DFT results

1. BaCa3Pd8 (space group P3m1, no. 156), neutral palladium monovacancy (V_Pd) (site 1 of 4), supercell of 36 atoms: DFT (r2SCAN) density of states within about 0.4 eV of the Fermi energy 0.345 states/eV per atom
2. WPt3Ni, (010) film, about 14 Å thick (on the ordered crystal's own axes), with Au for the outermost Pt: hybrid DFT (HSE06) work function 5.22 eV
3. In3P2As (space group Pmm2): DFT (r2SCAN) formation energy per atom -0.37 eV/atom
4. Mg2RuH4 (space group Cmcm, no. 63), manganese-for-ruthenium substitution (Mn_Ru), on 1 of 8 sublattice sites: r2SCAN+rVV10 substitution energy E_sub 1.64 eV